Computed values

We ran r2SCAN + Landauer transport on the hcp Ru(0001) / Al-terminated θ-CuAl2(110) junction (listed from the bottom up, matched at 3:1 surface cells, strained by up to 2.3%, close-packed rows parallel) (remark: this method missed its lab check on sharp joins of pure metals; an idealized interface) and found that its ASR (area-specific resistance) is 1.81 fΩ m², its mean electron reflection probability for incidence from the lower Ru is 77.4 %, its R̄ for electrons incident from the upper CuAl2 is 58.3 % and its Landauer–Büttiker conductance per unit area is 0.3758 ×10¹⁵ S/m².

We ran PBEsol + SOC + Landauer transport on the asymmetric 40.5° grain boundary (5 -14 3)/(-5 -13 6) (Σ23) in fcc Ir (remark: the same calculation in r2SCAN missed its lab check) and found that its ASR (area-specific resistance) is 0.697 fΩ m², its average electron reflection coefficient, incident from the (5 -14 3) grain is 57.6 %, its average electron reflection coefficient, incident from the (-5 -13 6) grain is 57.1 % and its Landauer–Büttiker conductance per unit area is 0.8233 ×10¹⁵ S/m².

We ran LAK + Landauer transport on a junction of two Si-terminated CaF2-type NiSi2(111) electrodes separated by a layer of C with an areal density of 8 atoms nm⁻² (listed from the bottom up, close-packed rows parallel, the two leads aligned) (remark: the same calculation in r2SCAN missed its lab check on sharp joins of pure metals; an idealized interface; a lower structure may exist) and found that its ASR (area-specific resistance) is 3.53 fΩ m², its electron reflection coefficient R (mean) is 66.1 % and its Landauer–Büttiker conductance per unit area is 0.1871 ×10¹⁵ S/m².

We ran LAK + Landauer transport on the Sc-rich antiphase boundary on (1 0 0) with displacement vector 1/2[1 -1 0] in L12 Al3Sc (remark: the same calculation in r2SCAN missed its lab check on pure metals' clean boundaries) and found that its ASR (area-specific resistance) is 2.56 fΩ m², its electron reflection coefficient R (mean) is 59.7 % and its Landauer–Büttiker conductance per unit area is 0.2336 ×10¹⁵ S/m².

We ran PBEsol + Landauer transport on the Σ81 (778)[1-10] symmetric tilt grain boundary in bcc W (remark: the same calculation in r2SCAN missed its lab check) and found that its ASR (area-specific resistance) is 1.13 fΩ m², its electron reflection coefficient R (mean) is 51.1 % and its Landauer–Büttiker conductance per unit area is 0.4537 ×10¹⁵ S/m².

When the bcc Mo(110) / 4 atomic planes of fcc Ir(111) / bcc Mo(110) junction (listed from the bottom up, matched at 14:15:14 surface cells, strained by up to 1.5%, each crystal's close-packed rows turned from the last one's by 11° then 11°) is calculated with r2SCAN + Landauer transport (remark: this method missed its lab check on sharp joins of pure metals; an idealized interface), the ASR (area-specific resistance) is 1.69 fΩ m², the electron reflection coefficient R (mean) is 66.4 % and the Landauer–Büttiker conductance per unit area is 0.3920 ×10¹⁵ S/m².

When the (1 1 1) antiphase boundary with Ir excess and displacement vector 1/2[1 -1 1] in CsCl-structured IrAl is calculated with r2SCAN + Landauer transport (remark: this method missed its lab check on pure metals' clean boundaries; may not be converged), the ASR (area-specific resistance) is 4.80 fΩ m², the electron reflection coefficient R (mean) is 59.9 % and the Landauer–Büttiker conductance per unit area is 0.1250 ×10¹⁵ S/m².

When the (223) symmetrical tilt boundary (Σ = 17, [1-10] axis) in f.c.c. Au is calculated with LAK + Landauer transport (remark: the same calculation in r2SCAN missed its lab check), the ASR (area-specific resistance) is 0.188 fΩ m², the electron reflection coefficient R (mean) is 13.8 % and the Landauer–Büttiker conductance per unit area is 0.7362 ×10¹⁵ S/m².

We ran r2SCAN + Landauer transport on the fcc Cu(111) / 3 C atoms per nm² / fcc Cu(111) junction (listed from the bottom up, close-packed rows parallel, the two leads aligned) (remark: this method missed its lab check on sharp joins of pure metals; an idealized interface) and found that its ASR (area-specific resistance) is 0.305 fΩ m², its electron reflection coefficient R (mean) is 25.4 % and its Landauer–Büttiker conductance per unit area is 0.8321 ×10¹⁵ S/m².

We ran LAK + Landauer transport on the Σ33 (441)[1-10] symmetric tilt grain boundary in bcc Ta (remark: the same calculation in r2SCAN missed its lab check; may depend on the cell's size) and found that its ASR (area-specific resistance) is 0.847 fΩ m², its electron reflection coefficient R (mean) is 57.9 % and its Landauer–Büttiker conductance per unit area is 0.6843 ×10¹⁵ S/m².

When the Mo(110)/Ru2Al3(110) interface (bcc Mo, Os2Al3-type Ru2Al3) (listed from the bottom up, matched at 13:3 surface cells, strained by up to 2.3%, each crystal's close-packed rows turned from the last one's by 1°) is calculated with r2SCAN + Landauer transport (remark: this method missed its lab check on sharp joins of pure metals; an idealized interface), the ASR (area-specific resistance) is 2.55 fΩ m², the mean electron reflection probability for incidence from the lower Mo is 77.7 %, the R̄ for electrons incident from the upper Ru2Al3 is 51.7 % and the Landauer–Büttiker conductance per unit area is 0.2534 ×10¹⁵ S/m².

We ran PBEsol + SOC + Landauer transport on the hcp Ru(0001) / IrAl(110) (CsCl type) junction (listed from the bottom up, matched at 10:5 surface cells, strained by up to 2.4%, close-packed rows parallel) (remark: the same calculation in r2SCAN missed its lab check on sharp joins of pure metals; an idealized interface) and found that its ASR (area-specific resistance) is 6.66 fΩ m², its mean electron reflection probability for incidence from the lower Ru is 92.9 %, its R̄ for electrons incident from the upper IrAl is 62.7 % and its Landauer–Büttiker conductance per unit area is 0.1169 ×10¹⁵ S/m².

We ran r2SCAN + Landauer transport on the asymmetric 27.8° grain boundary (2 -8 7)/(-10 4 1) (Σ13) in L12 Ni3Si (remark: this method missed its lab check on pure metals' clean boundaries; may depend on the cell's size) and found that its ASR (area-specific resistance) is 7.63 fΩ m², its average electron reflection coefficient, incident from the (2 -8 7) grain is 71.0 %, its average electron reflection coefficient, incident from the (-10 4 1) grain is 69.8 % and its Landauer–Büttiker conductance per unit area is 0.09225 ×10¹⁵ S/m².

When the Σ9 symmetric tilt CSL boundary in fcc Rh with boundary plane (221) and misorientation axis [1-10] is calculated with PBEsol + Landauer transport (remark: the same calculation in r2SCAN missed its lab check), the ASR (area-specific resistance) is 0.409 fΩ m², the electron reflection coefficient R (mean) is 47.9 % and the Landauer–Büttiker conductance per unit area is 1.171 ×10¹⁵ S/m².

We ran PBEsol + Landauer transport on 4 atomic planes of hcp Re(0001) sandwiched between two fcc Cu(111) electrodes (listed from the bottom up, matched at 16:13:16 surface cells, strained by up to 1.1%, each crystal's close-packed rows turned from the last one's by 14° then 14°, the two leads aligned) (remark: the same calculation in r2SCAN missed its lab check on sharp joins of pure metals; an idealized interface) and found that its ASR (area-specific resistance) is 2.28 fΩ m², its electron reflection coefficient R (mean) is 71.8 % and its Landauer–Büttiker conductance per unit area is 0.3145 ×10¹⁵ S/m².

When a layer of chlorine (7.4 atoms/nm²) sandwiched between two (010) surfaces of C2/m-type CuAl (listed from the bottom up, close-packed rows parallel) is calculated with r2SCAN + Landauer transport (remark: this method missed its lab check on sharp joins of pure metals; an idealized interface; a lower structure may exist), the ASR (area-specific resistance) is 23.7 fΩ m², the electron reflection coefficient R (mean) is 93.7 % and the Landauer–Büttiker conductance per unit area is 0.03951 ×10¹⁵ S/m².

We ran PBEsol + Landauer transport on the bcc Mo(110) / Mo-terminated A15 Mo3Al(001) junction (listed from the bottom up, matched at 14:4 surface cells, strained by up to 2.3%, close-packed rows parallel) (remark: the same calculation in r2SCAN missed its lab check on sharp joins of pure metals; an idealized interface; may not be converged; a lower structure may exist) and found that its ASR (area-specific resistance) is 1.97 fΩ m², its mean electron reflection probability for incidence from the lower Mo is 74.7 %, its R̄ for electrons incident from the upper Mo3Al is 46.0 % and its Landauer–Büttiker conductance per unit area is 0.3066 ×10¹⁵ S/m².

When the (22-41)[1-100] symmetric tilt grain boundary in hcp Os is calculated with PBEsol + Landauer transport (remark: the same calculation in r2SCAN missed its lab check), the ASR (area-specific resistance) is 0.718 fΩ m², the electron reflection coefficient R (mean) is 46.6 % and the Landauer–Büttiker conductance per unit area is 0.6494 ×10¹⁵ S/m².

We ran PBEsol + Landauer transport on the Σ15 (5-12)[11-2] symmetric tilt grain boundary in fcc Al (remark: the same calculation in r2SCAN missed its lab check) and found that its ASR (area-specific resistance) is 0.271 fΩ m², its electron reflection coefficient R (mean) is 29.1 % and its Landauer–Büttiker conductance per unit area is 1.071 ×10¹⁵ S/m².

We ran PBEsol + Landauer transport on the asymmetric 55.9° tilt grain boundary about [110], (-1 1 11)/(-7 7 5) in bcc Mo (remark: the same calculation in r2SCAN missed its lab check) and found that its ASR (area-specific resistance) is 0.950 fΩ m², its average electron reflection coefficient, incident from the (-1 1 11) grain is 55.3 %, its average electron reflection coefficient, incident from the (-7 7 5) grain is 53.9 % and its Landauer–Büttiker conductance per unit area is 0.5751 ×10¹⁵ S/m².

When the bcc W(110) / L10 TiAl(101) junction (listed from the bottom up, matched at 12:6 surface cells, strained by up to 2.4%, close-packed rows parallel) is calculated with r2SCAN + Landauer transport (remark: this method missed its lab check on sharp joins of pure metals; an idealized interface; may not be converged; its magnetic state is unsure), the ASR (area-specific resistance) is 2.80 fΩ m², the mean electron reflection probability for incidence from the lower W is 72.8 %, the R̄ for electrons incident from the upper TiAl is 51.5 % and the Landauer–Büttiker conductance per unit area is 0.2217 ×10¹⁵ S/m².

When the Ta-terminated rock-salt TaN(111)/fcc Ir(111) interface (listed from the bottom up, matched at 3:4 surface cells, strained by up to 0.5%, each crystal's close-packed rows turned from the last one's by 30°) is calculated with PBEsol + Landauer transport (remark: the same calculation in r2SCAN missed its lab check on sharp joins of pure metals; an idealized interface), the ASR (area-specific resistance) is 0.919 fΩ m², the average reflected fraction of electrons incident from the lower TaN crystal is 59.8 %, the R̄ (incident from top Ir) is 64.5 % and the Landauer–Büttiker conductance per unit area is 0.6763 ×10¹⁵ S/m².

We ran LDA + Landauer transport on the (33-62) twin grain boundary in WC-structured TaN (remark: the same calculation in r2SCAN missed its lab check on pure metals' clean boundaries; sensitive to the cell, as the crystal has few channels; its magnetic state is unsure) and found that its ASR (area-specific resistance) is 41.3 fΩ m², its electron reflection coefficient R (mean) is 65.4 % and its Landauer–Büttiker conductance per unit area is 0.01582 ×10¹⁵ S/m².

When the Σ99 (771)[1-10] symmetric tilt grain boundary in rock-salt TiN is calculated with LAK + Landauer transport (remark: the same calculation in r2SCAN missed its lab check on pure metals' clean boundaries; a lower structure may exist), the ASR (area-specific resistance) is 0.492 fΩ m², the electron reflection coefficient R (mean) is 38.4 % and the Landauer–Büttiker conductance per unit area is 0.7808 ×10¹⁵ S/m².